Simulation summary

| formula | symmetry | case | theory | remark | result |
|---|---|---|---|---|---|
| Mo3 Ta1(100) | P4/nmm, no. 129 | 9.5 Å thick film | HSE06 | - | work function 3.91 eV |
| Ga5 In1 S1 Se5 | Cm, no. 8 | ultrathin sheet, thickness 1 layer | HISS | doubtful | ionization energy 6.61 eV |
| Cd1 Mg2 O3 | Cc, no. 9 | - | PBEsol | - | formation energy -2.09 eV/atom |
| Ag1 Au1 Sn1 | F-43m, no. 216 | neutral Au vacancy (VAu), supercell size: 24 atoms | HSE12s | - | density of states within about 0.4 eV of the Fermi level 0.340 states/eV per atom |